Formula, Symmetry, System, Theory, Remark, Result
Ag substitutional at the Mo site of freestanding single-layer 2H-MoTe₂, -, -, r2SCAN+rVV10 with spin–orbit coupling, such values missed their lab check, charge-state transition level (2-/-) referenced to the VBM 1.37 eV; charge-state transition level (2-/-) under the CBM -0.34 eV; defect level ε(-1/-2) with respect to the vacuum level -3.57 eV
cubic boron nitride (BN), "F4̄3m, No. 216", Au_B, HSE06, "not converged with the cell's size; spin-orbit coupling matters here, and is left out; less sure for a partly filled d or f shell; the host's gap may be too narrow", charge-state transition level (2-/-) referenced to the VBM 3.65 eV; charge-state transition level (2-/-) under the CBM 2.14 eV